compound, symmetry, system, theory, remark, Seebeck coefficient S at T = 600 K and doping concentration 1e+18 cm⁻³ [μV/K], Seebeck coefficient S at T = 600 K and doping concentration 1e+19 cm⁻³ [μV/K], Seebeck coefficient S at T = 600 K and doping concentration 1e+20 cm⁻³ [μV/K], Seebeck coefficient S at T = 600 K and doping concentration 1e+21 cm⁻³ [μV/K]
ZnHfF₆ (zinc hafnium fluoride), "Fm3̄m, cubic", holes, HSE06 with spin–orbit coupling, -, 802, 603, 406, 211
Sc2GeSe4, Fd-3m, holes, HSE06 with spin–orbit coupling, -, 691, 493, 297, 115
Zr₃O₃N₂, "Cmcm, orthorhombic", holes, HSE06 with spin–orbit coupling, -, 765, 566, 370, 189
Ti(PO₄)F, "C2/c, monoclinic", holes, HSE06 with spin–orbit coupling, -, 818, 619, 421, 224
ZnGa₂TeSe₃, "P1, triclinic", holes, r²SCAN with spin–orbit coupling, -, 568, 373, 201, 92
Cu2In2TeS3, C2, holes, r²SCAN with spin–orbit coupling, "The undoped crystal's own electrons and holes change the coefficient by 10 μV/K or more up to 10¹⁹ per cm³ at 600 K and up to 10²⁰ at 900 K, and the second set's often at heavier doping and lower temperature too. Those values, of which some even have their sign reversed, hang on the gap, and on giving electrons and holes the same relaxation time. r2SCAN usually makes a gap too narrow. HSE06 gives these bands a gap of 1.01 eV", -80, 440, 304, 136
C₂H₆N₄NaO₄P, "C2/c, monoclinic", electrons, HSE06 with spin–orbit coupling, -, -659, -461, -265, -87
La₅YN₆ (lanthanum yttrium nitride), "C2/m, monoclinic", electrons, r²SCAN with spin–orbit coupling, "The undoped crystal's own electrons and holes change the coefficient by 10 μV/K or more up to 10¹⁸ per cm³ at 300 K, up to 10¹⁹ at 600 K and up to 10²⁰ at 900 K, and the second set's often at heavier doping and lower temperature too. Those values hang on the gap, and on giving electrons and holes the same relaxation time. r2SCAN usually makes a gap too narrow. HSE06 gives these bands a gap of 0.74 eV", -163, -236, -163, -48